First-principles data

r2SCAN+rVV10 gives the orthorhombic In₂SiSe₄ (310) surface (I222) a surface energy of 0.26 J/m².

r2SCAN gives rhombohedral Mg₄ScHf₃N₈ (R3̄m) a net moment of 0.00 μB per atom.